DFT results

| Formula | Space group | System | Theory | Remark | Result |
|---|---|---|---|---|---|
| monoclinic PtNi2F8(110) | #12 | 10.8 Å thick layer | PBEsol+DMFT | not the ground state | maximum PM-phase persistent d-shell moment 1.948 μ_B; largest unscreened (instantaneous) d-shell local moment 1.964 μ_B |
| tetragonal Fe2WTi3 | #123 | - | PBEsol+DMFT | - | maximum PM-phase persistent d-shell moment 0.123 μ_B; largest unscreened (instantaneous) d-shell local moment 1.687 μ_B; ratio of the quasiparticle effective mass to the band mass 1.159 |
| Al2MnV | - | thin (110)-oriented layer, thickness ≈ 12 Å, Si substituted for the outermost Al | PBEsol+DMFT | - | maximum PM-phase persistent d-shell moment 1.085 μ_B; largest unscreened (instantaneous) d-shell local moment 2.281 μ_B; ratio of the quasiparticle effective mass to the band mass 1.688 |
| AlMn2Si | - | thin (100)-oriented layer, ca. 8 Å thick, in the ordered crystal's own setting, outermost Al sites occupied by In | PBEsol+DMFT | - | maximum PM-phase persistent d-shell moment 2.719 μ_B; largest unscreened (instantaneous) d-shell local moment 3.049 μ_B |
| rhombohedral Sn4Co3 | #166 | - | PBEsol+DMFT | - | maximum PM-phase persistent d-shell moment 0.340 μ_B; largest unscreened (instantaneous) d-shell local moment 1.428 μ_B; ratio of the quasiparticle effective mass to the band mass 1.493 |
| Mn5Si3 | P63/mcm | Sb substituting for Si, 16.7% Sb | PBEsol+DMFT | - | maximum PM-phase persistent d-shell moment 3.197 μ_B; largest unscreened (instantaneous) d-shell local moment 3.426 μ_B |
| hexagonal ordered Mn5Ge1.5Si1.5 | #189 | neutral vacancy on the Mn sublattice (VMn) (next to 3 Ge, 2 Mn and 3 Si), 32 atoms/cell | PBEsol+DMFT | - | maximum PM-phase persistent d-shell moment 3.011 μ_B; largest unscreened (instantaneous) d-shell local moment 3.293 μ_B |
| arsenopyrite-type FeSbS | - | - | PBEsol+DMFT | - | maximum PM-phase persistent d-shell moment 0.017 μ_B; largest unscreened (instantaneous) d-shell local moment 1.632 μ_B |
| β-MnNi | - | W substituting for Mn (WMn), with 12.5% tungsten | PBEsol+DMFT | - | maximum PM-phase persistent d-shell moment 3.740 μ_B; largest unscreened (instantaneous) d-shell local moment 3.855 μ_B |
| monoclinic V2Cu2MgO8 | #12 | Hf substituting for vanadium (Hf_V), 1 in every 4 substituted | PBEsol+DMFT | not the ground state | maximum PM-phase persistent d-shell moment 0.757 μ_B; largest unscreened (instantaneous) d-shell local moment 1.437 μ_B |
| tetragonal Ru2LaGe2(100) | #139 | 4.3 Å thick layer | PBEsol+DMFT | - | maximum PM-phase persistent d-shell moment 0.342 μ_B; largest unscreened (instantaneous) d-shell local moment 1.545 μ_B; ratio of the quasiparticle effective mass to the band mass 1.361 |
| Cr12Sn3Si | Fm-3 | - | PBEsol+DMFT | - | maximum PM-phase persistent d-shell moment 0.255 μ_B; largest unscreened (instantaneous) d-shell local moment 2.033 μ_B; ratio of the quasiparticle effective mass to the band mass 1.360 |
| tetragonal Ni4CoY2Ge3 | #115 | - | PBEsol+DMFT | - | maximum PM-phase persistent d-shell moment 1.341 μ_B; largest unscreened (instantaneous) d-shell local moment 1.754 μ_B |
| VCo | - | thin (110)-oriented layer, thickness ≈ 10 Å, Ru substituted for the outermost Co | PBEsol+DMFT | - | maximum PM-phase persistent d-shell moment 0.759 μ_B; largest unscreened (instantaneous) d-shell local moment 1.970 μ_B; ratio of the quasiparticle effective mass to the band mass 1.925 |
| beta-InSe | #194 | Co substituting for Se (CoSe), with 25% cobalt | PBEsol+DMFT | - | maximum PM-phase persistent d-shell moment 0.079 μ_B; largest unscreened (instantaneous) d-shell local moment 1.240 μ_B |
| monoclinic Cu3Ni2Co | #6 | - | PBEsol+DMFT | - | maximum PM-phase persistent d-shell moment 1.107 μ_B; largest unscreened (instantaneous) d-shell local moment 1.665 μ_B; ratio of the quasiparticle effective mass to the band mass 2.676 |
| Mg2NiBr6 | C2/m | Te substituting for Br (next to 2 Mg and 1 Ni), 1 in 18 | PBEsol+DMFT | - | maximum PM-phase persistent d-shell moment 1.882 μ_B; largest unscreened (instantaneous) d-shell local moment 1.915 μ_B |
| In4Ti5 | - | thin (110)-oriented layer, thickness ≈ 7 Å, Sn substituted for the outermost In | PBEsol+DMFT | - | maximum PM-phase persistent d-shell moment 0.378 μ_B; largest unscreened (instantaneous) d-shell local moment 1.726 μ_B; ratio of the quasiparticle effective mass to the band mass 1.296 |
| Ni2Ge3O8 | C2/m | (110) surface, 9.8 Å film | PBEsol+DMFT | - | maximum PM-phase persistent d-shell moment 1.906 μ_B; largest unscreened (instantaneous) d-shell local moment 1.934 μ_B |
| orthorhombic CoIr6Ru5(001) | #71 | 5.7 Å thick layer | PBEsol+DMFT | - | maximum PM-phase persistent d-shell moment 0.676 μ_B; largest unscreened (instantaneous) d-shell local moment 1.651 μ_B; ratio of the quasiparticle effective mass to the band mass 1.311 |
| half-Heusler PtTiGe | #216 | Mo substituting for Ti (MoTi), 1 in every 8 substituted | PBEsol+DMFT | - | maximum PM-phase persistent d-shell moment 1.105 μ_B; largest unscreened (instantaneous) d-shell local moment 2.043 μ_B |
| tetragonal AuPt2Fe(110) | #123 | 7.8 Å thick layer | PBEsol+DMFT | - | maximum PM-phase persistent d-shell moment 2.921 μ_B; largest unscreened (instantaneous) d-shell local moment 3.061 μ_B |
| tetragonal CrSrF4 | #140 | neutral Sr self-interstitial (Sr_i), 24 atoms/cell | PBEsol+DMFT | - | maximum PM-phase persistent d-shell moment 4.923 μ_B; largest unscreened (instantaneous) d-shell local moment 4.931 μ_B |
| monoclinic CrCaF5 | #15 | Br substituting for F (BrF) (site 2 of 3), 1 in every 20 substituted | PBEsol+DMFT | - | maximum PM-phase persistent d-shell moment 2.962 μ_B; largest unscreened (instantaneous) d-shell local moment 3.066 μ_B |
| orthorhombic NiFe4Mn2 | #44 | - | PBEsol+DMFT | - | maximum PM-phase persistent d-shell moment 3.314 μ_B; largest unscreened (instantaneous) d-shell local moment 3.534 μ_B |
| modified-fluorite RuO2 | - | Se substituting for Ru (SeRu), with 6.25% selenium | PBEsol+DMFT | - | maximum PM-phase persistent d-shell moment 0.596 μ_B; largest unscreened (instantaneous) d-shell local moment 1.718 μ_B |
| tetragonal CoRhScSi2 | #119 | neutral Si-on-Co antisite (SiCo), 25 atoms/cell | PBEsol+DMFT | - | maximum PM-phase persistent d-shell moment 0.169 μ_B; largest unscreened (instantaneous) d-shell local moment 1.375 μ_B |
| V6AlGe | Pm-3 | neutral V-on-Ge antisite, 32-atom cell | PBEsol+DMFT | - | maximum PM-phase persistent d-shell moment 0.396 μ_B; largest unscreened (instantaneous) d-shell local moment 1.916 μ_B |
| cubic Cu8FeBe7 | #227 | widely separated impurity pair | PBEsol+DMFT | - | maximum PM-phase persistent d-shell moment 1.656 μ_B; largest unscreened (instantaneous) d-shell local moment 2.163 μ_B |
| trigonal CuNi2Co2 | #164 | - | PBEsol+DMFT | - | maximum PM-phase persistent d-shell moment 0.762 μ_B; largest unscreened (instantaneous) d-shell local moment 1.603 μ_B; ratio of the quasiparticle effective mass to the band mass 2.091 |
| monoclinic Cu2GeSe3 | #8 | Co substituting for Ge (CoGe), 1 in every 5 substituted | PBEsol+DMFT | - | maximum PM-phase persistent d-shell moment 1.513 μ_B; largest unscreened (instantaneous) d-shell local moment 1.896 μ_B |
| tetragonal PdRhY2 | #123 | - | PBEsol+DMFT | - | maximum PM-phase persistent d-shell moment 0.057 μ_B; largest unscreened (instantaneous) d-shell local moment 1.186 μ_B |